First-principles data

| crystal | space group | method | remark | directionally averaged hole effective mass (harmonic mean) [mₑ] |
|---|---|---|---|---|
| CaBaNCl | R3m | PBE+D3(BJ) | doubtful | 4.463 |